Computed values

SG4 gives the TiIrCoAl(110) surface (P4mm) (10.6 Å film) an average DOS within approximately ±0.2 eV of the Fermi level of 0.427 states/eV per atom.
vdW-DF-C09 gives the MnPdS$_2$(10$\bar{1}$0) surface (R$\bar{3}$m) (4.5 Å film) a net magnetic moment μ of 0.47 μB/atom.
GGA-PBEsol predicts that substitutional Cu on the Ir site (site 1 of 2) in NbWIr$_3$Co$_3$ (Amm2) (1 in 12) has an energy of substitution of 0.97 eV.
r2SCAN meta-GGA gives substitutional Pb on the In site (site 1 of 4) in In$_2$Ga$_2$P$_3$As (Pm) (1 in 8) (remark: doubtful) a net spin magnetic moment per cell of 0.185 Bohr magnetons and a highest spin moment of any atom of 0.035 Bohr magnetons.
N12 predicts that substitutional Br on the S site (next to 1 Cd and 3 Hg) in MgCdHg$_3$S$_5$ (R3m) (1 in 20) (remark: doubtful: it includes the strain energy of another functional's geometry) has an energy of substitution of 0.15 eV.
GGA-PBEsol gives LaScV$_2$O$_8$ (I$\bar{4}$m2) a static dielectric constant κ of 23.0.
LDA+SOC gives a neutral vacant Ir site (next to 10 Ir and 2 Nb) in NbIr$_7$ (Fm$\bar{3}$m) (32-atom cell, Nb-rich) (remark: doubtful: it includes the strain energy of another functional's geometry) a defect formation enthalpy ΔH$_f$ of 2.38 eV.
optB86b-vdW predicts that TaNi$_3$ (P6$_3$/mmc) has a computed bandgap energy of 0.00 eV.